DFT results

compound	space group	system	functional	remark	energy relative to the R-3m order with 100% unlike pairs [meV/atom]
TiW2Mo4Al	R-3m	ordered R-3m structure with 50% unlike-atom pairs	r2SCAN+rVV10	doubtful: it includes the strain energy of another functional's geometry	30.66